Calculated properties

compound	space group	system	functional	remark	gallium-69 contact hyperfine constant [MHz]	dipolar hyperfine coupling T(⁶⁹Ga) (A∥ = A_iso + 2T) [MHz]
wurtzite gallium(III) nitride	P63mc, hexagonal	Zn(Ga)-Be(Ga), charge -1, spin 1/2, about C1 symmetry, nucleus: Ga with 4 N at 1.94 to 1.95 Å, 1.95 Å from the atom with the most spin	DD-PBE0 on HSE06 geometries	the isotropic part lacks core polarization	-95.7	-1.20
beta-Ga2O3	C2/m	Rh on Ga's site, charge +1, spin 1/2, on the Ga site with 6 O at a mean 2.00 Å, about Cs symmetry, nucleus: Ga with 6 O at 1.92 to 2.10 Å, 3.08 Å from the atom with the most spin, mean of 2 alike	r2SCAN on HSE06 geometries	the isotropic part lacks core polarization; in a test radical the isotropic part was over 25% off the all-electron value	-12.4	0.41